{"formula": "AgSn₂Bi₃", "sg": "#44", "xc": "r²SCAN+rVV10", "ρ [g/cm³]": 7.32, "energy relative to the most stable decomposition products [meV per atom]": 177, "cohesion energy [eV/atom]": 2.78, "Fermi-level density of states [per eV per atom]": 0.18}
{"formula": "NiBO₂", "sg": "#122", "xc": "r²SCAN+U", "ρ [g/cm³]": 5.28, "energy relative to the most stable decomposition products [meV per atom]": 392}
{"formula": "LaVAl₂", "sg": "#2", "xc": "r2SCAN", "ρ [g/cm³]": 4.95, "energy relative to the most stable decomposition products [meV per atom]": 92, "cohesion energy [eV/atom]": 4.30, "Fermi-level density of states [per eV per atom]": 0.73}
{"formula": "Ag₃SbO₃", "sg": "#189", "xc": "r²SCAN+rVV10", "ρ [g/cm³]": 7.73, "energy relative to the most stable decomposition products [meV per atom]": 58, "cohesion energy [eV/atom]": 3.77, "Fermi-level density of states [per eV per atom]": 0.12}
{"formula": "Au₂GeMoO₆", "sg": "#20", "xc": "r²SCAN+rVV10", "ρ [g/cm³]": 8.00, "energy relative to the most stable decomposition products [meV per atom]": 127, "cohesion energy [eV/atom]": 4.79, "Fermi-level density of states [per eV per atom]": 0.05}
{"formula": "Ba₂WPN₅", "sg": "#2", "xc": "r2SCAN", "ρ [g/cm³]": 5.66, "cohesion energy [eV/atom]": 5.33}
{"formula": "S (elemental sulfur)", "sg": "#5", "lab value": "S (orthorhombic, Fddd): density 2.05 g/cm³", "xc": "rev-vdW-DF2", "ρ [g/cm³]": 1.92}
{"formula": "Zr3MoN5", "sg": "P21/m", "xc": "r2SCAN", "ρ [g/cm³]": 6.90, "energy relative to the most stable decomposition products [meV per atom]": 49, "cohesion energy [eV/atom]": 6.67}
{"formula": "Co₅Ni₂In₁₁", "sg": "#22", "xc": "r2SCAN", "ρ [g/cm³]": 8.56, "energy relative to the most stable decomposition products [meV per atom]": 59, "cohesion energy [eV/atom]": 3.31, "Fermi-level density of states [per eV per atom]": 0.40}
{"formula": "SrCuC", "sg": "P-1", "xc": "r2SCAN", "ρ [g/cm³]": 4.88, "energy relative to the most stable decomposition products [meV per atom]": 38, "cohesion energy [eV/atom]": 4.52, "Fermi-level density of states [per eV per atom]": 0.18}
{"formula": "CuNi₂PtO₅", "sg": "#74", "xc": "r²SCAN+U", "ρ [g/cm³]": 8.00, "energy relative to the most stable decomposition products [meV per atom]": 33, "Fermi-level density of states [per eV per atom]": 0.23}
{"formula": "Ba₃WInP₄", "sg": "#2", "xc": "r2SCAN", "ρ [g/cm³]": 5.08, "energy relative to the most stable decomposition products [meV per atom]": 20, "cohesion energy [eV/atom]": 4.31}
{"formula": "body-centered cubic rhenium", "lab value": "Re (P63/mmc): cohesive energy 774 kJ/mol (sublimation enthalpy to atoms); Re (hcp, P63/mmc): density 21 g/cm³ (293 K)", "xc": "r2SCAN", "ρ [g/cm³]": 20.84, "cohesion energy [eV/atom]": 7.27, "Fermi-level density of states [per eV per atom]": 0.925}
{"formula": "Hf₂Ni₅N", "sg": "#63", "xc": "r2SCAN", "ρ [g/cm³]": 11.42, "energy relative to the most stable decomposition products [meV per atom]": 66, "cohesion energy [eV/atom]": 5.77, "Fermi-level density of states [per eV per atom]": 0.64}
{"formula": "Y₅C", "sg": "#12", "xc": "r2SCAN", "ρ [g/cm³]": 4.32, "energy relative to the most stable decomposition products [meV per atom]": 46, "cohesion energy [eV/atom]": 4.87, "Fermi-level density of states [per eV per atom]": 0.39}
{"formula": "AlGe", "sg": "#13", "xc": "r2SCAN", "ρ [g/cm³]": 4.23, "energy relative to the most stable decomposition products [meV per atom]": 27, "cohesion energy [eV/atom]": 3.71, "Fermi-level density of states [per eV per atom]": 0.20}
{"formula": "Ni16OS15", "sg": "P-6m2", "xc": "r2SCAN", "ρ [g/cm³]": 5.43, "energy relative to the most stable decomposition products [meV per atom]": 36, "cohesion energy [eV/atom]": 4.29}
{"formula": "HfTi2Cr3Ge3", "sg": "Amm2", "xc": "r2SCAN", "ρ [g/cm³]": 7.69, "energy relative to the most stable decomposition products [meV per atom]": 36, "cohesion energy [eV/atom]": 4.65, "Fermi-level density of states [per eV per atom]": 0.42}
{"formula": "MgCO₃·5H₂O", "sg": "#2", "xc": "r²SCAN+rVV10", "ρ [g/cm³]": 1.85, "energy relative to the most stable decomposition products [meV per atom]": 21, "cohesion energy [eV/atom]": 4.13}
{"formula": "SnIrO₄", "sg": "#14", "xc": "r²SCAN+rVV10", "ρ [g/cm³]": 9.22, "energy relative to the most stable decomposition products [meV per atom]": 34, "cohesion energy [eV/atom]": 5.18, "Fermi-level density of states [per eV per atom]": 0.17}
{"formula": "InNbO3", "sg": "Pm-3m", "xc": "r2SCAN", "ρ [g/cm³]": 6.44, "energy relative to the most stable decomposition products [meV per atom]": 208, "cohesion energy [eV/atom]": 5.62, "Fermi-level density of states [per eV per atom]": 0.29}
{"formula": "RbF (rubidium fluoride)", "sg": "#141", "lab value": "RbF (Fm-3m): cohesive energy 169.8 kcal/mol, or 3.682 eV per atom; RbF (NaCl structure, Fm-3m): density 3.8665 g/cm³", "xc": "r²SCAN+rVV10", "ρ [g/cm³]": 4.04, "energy relative to the most stable decomposition products [meV per atom]": 71, "cohesion energy [eV/atom]": 3.70}
{"formula": "Ba₃CaGeN₄", "sg": "#14", "xc": "r2SCAN", "ρ [g/cm³]": 5.40, "energy relative to the most stable decomposition products [meV per atom]": 35, "cohesion energy [eV/atom]": 4.21}
{"formula": "Re₂CN₃", "sg": "#4", "xc": "r2SCAN", "ρ [g/cm³]": 12.87, "cohesion energy [eV/atom]": 5.78, "Fermi-level density of states [per eV per atom]": 0.439}